DFT results

Task: estimate the r2SCAN+rVV10 result for K3BiCl6 (space group P4_2/m, tetragonal).
Answer: energy of formation -1.90 eV per atom

Q: What does DFT (r2SCAN) give for SrCo6O11 (space group P63/mmc)?
A: The energy of formation is -1.52 eV per atom.